Computed values

6-atom Ti cluster on TiN(111) capped by 1 ML O occupying the N sites of the following layer, adsorption only, no surface reaction by r²SCAN+rVV10 (remark: this method missed its lab check; its magnetic state differs between methods; an idealized termination) => energy of the heaped or upright form less the flat-lying form 0.28 eV